Simulation summary

Q: What does r²SCAN give for Cu₂NiSnSe₄ (space group C2, monoclinic)?
A: The second-order elastic constant C11 is 94.4 GPa, the second-order elastic constant C12 is 49.7 GPa, the second-order elastic constant C13 is 40.8 GPa, the second-order elastic constant C22 is 80.4 GPa, the second-order elastic constant C23 is 57.3 GPa and the second-order elastic constant C33 is 103 GPa.

Task: estimate the r2SCAN+U result for NaFe(AsO4)F (space group C2/c).
Answer: second-order elastic constant C46 7.4 GPa

Q: What does r2SCAN+rVV10 give for BaThTe₄ (space group C2/m, monoclinic)?
A: The second-order elastic constant C44 is 22.9 GPa, the second-order elastic constant C55 is 26.8 GPa, the second-order elastic constant C66 is 12.2 GPa, the second-order elastic constant C15 is 1.4 GPa, the second-order elastic constant C25 is -5.5 GPa and the second-order elastic constant C35 is 4.8 GPa.

Q: What does r²SCAN give for Mg₅Au₄Zn₄ (space group I4/m, tetragonal)?
A: The second-order elastic constant C11 is 103 GPa, the second-order elastic constant C12 is 69.8 GPa, the second-order elastic constant C13 is 75.3 GPa, the second-order elastic constant C33 is 93.7 GPa, the second-order elastic constant C44 is 39.0 GPa and the second-order elastic constant C66 is 23.4 GPa.